DFT results

bond cleavage in gaseous SeCl(SH)⁻ yielding Se(SH)⁻ and a neutral Cl atom by ωB97M-V//ωB97X-D3(BJ) (remark: not checked against measurements) -> reaction energy for dissociation at 0 K 2.28 eV
clean copper (111) surface, reaction HfCp2Cl2 → Hf(C5H5)2Cl* + Cl* (HfCp2Cl2 = dichlorobis(cyclopentadienyl)hafnium) at a full inhibitor layer of butanethiol (bound by BuSH → C4H9S* + ½ H2; 6.1 per nm²), less one molecule per cell,, supercell area of 1.48 nm² by r2SCAN+rVV10 (remark: a surface atom is drawn up, over an unknown barrier; an unconfirmed saddle; its electronic state is in doubt; the inhibitors move aside, over an unknown barrier) -> reacting Hf···Cl separation at the transition state 3.67 angstrom, reacting Cl···Cu separation at the transition state 2.29 angstrom
a-InGaZnO4 cooled at a rate of 3 × 10¹² K/s, In atom (with a share of the trapped electrons; neighbours O at 2.18, 2.24, 2.40, 2.44 and 2.44 Å; nearest metal Ga at 2.64 Å; 4.46 Å from the defect) at interstitial H (charge -1; as a hydroxyl; nearest metals Ga at 2.4 Å, Zn at 2.6 Å, Ga at 2.6 Å, In at 2.7 Å and In at 2.9 Å) by DFT (r2SCAN) (remark: such values missed their lab check, which had only other elements; a learned potential made the glass; metals trap two of the electrons, and in HSE06 such forms are almost never as stable as charge +1; includes a lasting rearrangement of the glass) -> ¹¹⁵In NMR quadrupolar coupling parameter C_Q -388 MHz, asymmetry ηQ of the quadrupole coupling tensor 0.17
gas-phase reaction Mg(NEtMe)2 → MgH(NEtMe) + MeN=CHMe by r2SCAN-D4//PBE0-D3(BJ) (remark: not checked against measurements) -> reaction enthalpy at 298 K 126.0 kJ mol⁻¹
clean molybdenum (110) surface, reaction Mo(NMe2)4 → Mo(NMe2)3* + NMe2* (Mo(NMe2)4 = tetrakis(dimethylamido)molybdenum) at a full inhibitor layer of acetic acid (bound by AcOH → C2H3O* + O* + ½ H2; 3.9 per nm²), supercell area of 1.54 nm² by optB88-vdW//r2SCAN+rVV10 (remark: not checked against measurements; the inhibitors move aside, over an unknown barrier; the top may be a constrained point on the way into the layer) -> transition-state energy referenced to the reactants at infinite separation 0.34 eV, shift of the transition-state energy by the inhibitor, inhibited less uninhibited surface, each at its best site 4.17 eV
Rh(111) with 4.0 Br/nm² on the terrace, etch step *RhBr2 + *Br → RhBr3(g) (the Rh is an adatom, and takes Br from the terrace), cell area 0.99 nm² by rev-vdW-DF2//r2SCAN+rVV10 (remark: not checked against measurements; its electronic state is in doubt; r2SCAN+rVV10's magnetism here may be an artefact; the open-shell product is less sure) -> energy of reaction with the products at infinite separation 4.99 eV, energy to desorb the gaseous product from its lowest-energy adsorbed form found 5.18 eV
gas-phase EI fragmentation HfCl(NH3) + e⁻ → [Hf(NH3)]⁺ + Cl + 2e⁻ by r2SCAN-D4//ωB97X-D3(BJ) (remark: not checked against measurements) -> thermochemical reaction threshold ΔE(0 K) 10.87 eV
bcc W(110) with 7.9 × 10¹⁴ atoms/cm² of randomly deposited N after a post-deposition anneal, mean value from 2 model surfaces, 114 Å² per periodic surface cell by LAK + Boltzmann transport (remark: the same calculation in r2SCAN missed its lab check) -> diffusivity of surface scattering, 1 - p (0 if perfectly specular) 0.589, thickness-normalized surface resistivity contribution, Δρ·t per surface, thick film, current-direction average 9.61 μΩ cm nm, surface-scattering contribution to the resistivity–thickness product per surface, thick-film limit, current along [001] 13.50 μΩ cm nm, surface-scattering contribution to the resistivity–thickness product per surface, thick-film limit, current along [1-10] 5.69 μΩ cm nm